First-principles data

| Crystal | Symmetry | Case | Method | Average transverse strain [%] |
|---|---|---|---|---|
| mercury zinc sulfide (HgZnS2) | P3m1 | +3% uniaxial strain along [11-20] | DFT (PBEsol) | -1.003 |
| 27R-SiC | - | -1.5% uniaxial strain along [1-100] | DFT (PBE) | 0.220 |
| ZnPbSSe | P3m1 | +0.75% uniaxial strain along [1-100] | PBE+D3(BJ) | -0.208 |
| tantalum tungsten telluride (TaWTe8) | P422 | -1% uniaxial strain along [001] | DFT (PBE) | 0.128 |
| chalcopyrite AlCuS2 | I-42d | -1% uniaxial strain along [001] | DFT (PBE) | 0.391 |
| yttrium scandium nitride (Y2Sc3N5) | R-3m | -2% uniaxial strain along [0001] | DFT (PBEsol) | 0.428 |
| potassium cadmium antimonide (KCdSb) | P4/nmm | +1.5% uniaxial strain along [110] | DFT (r2SCAN) | -0.416 |
| wurtzite HgS | - | -1.2% uniaxial strain along [11-20] | DFT (PBE) | 0.426 |